## B1 Ga1 N2 (P-4m2, no. 115)
RPA@r²SCAN results
remark: doubtful: the cell and its end members may not have kept one structure
energy of mixing from GaN and BN in the F-43m structure: 359.3 meV/atom

## B1 Ga3 N4 (P-43m, no. 215)
r2SCAN meta-GGA results
energy of mixing from GaN and BN in the F-43m structure: 205.3 meV/atom